First-principles data

| crystal | symmetry | functional | formation energy per atom [eV per atom] |
|---|---|---|---|
| Pd4InGaAl4 | C2/m, No. 12 | HSE06 | -0.8 |